{"compound": "amorphous InGaZnO4 (cooled at 3 K/ps)", "system": "Ga atom (bonded to 5 O at 1.92 to 2.01 Å), defect-free, quenched sample 2", "method": "r2SCAN with semicore states", "remark": "such values missed their lab check; a learned potential made the glass", "⁷¹Ga quadrupole coupling constant (C_Q) [MHz]": 32.0}